Computed values

* AuInS [No. 14], electrons as charge carriers: HSE06+SOC highest power factor over relaxation time (with a coefficient of at least 100 microvolt per K, 600 K) 32 ×10¹⁰ W/(m K² s)
* In4S3 [No. 58], free holes: HSE06+SOC highest power factor over relaxation time (300 K) 5.7 ×10¹⁰ W/(m K² s), highest power factor over relaxation time (600 K) 16 ×10¹⁰ W/(m K² s), highest power factor over relaxation time (900 K) 22 ×10¹⁰ W/(m K² s)
* Cu2ZrTeSe2 [C2/m], electrons: HSE06+SOC highest power factor over relaxation time (300 K) 5.3 ×10¹⁰ W/(m K² s), highest power factor over relaxation time (600 K) 14 ×10¹⁰ W/(m K² s), highest power factor over relaxation time (900 K) 21 ×10¹⁰ W/(m K² s)
* tetragonal BaTiO3, free holes: r²SCAN+SOC highest power factor over relaxation time (300 K) 14 ×10¹⁰ W/(m K² s), highest power factor over relaxation time (600 K) 28 ×10¹⁰ W/(m K² s), highest power factor over relaxation time (900 K) 47 ×10¹⁰ W/(m K² s)